fcc Ge, spin-restricted; r²SCAN; formation energy from the elements: 0.58 eV/atom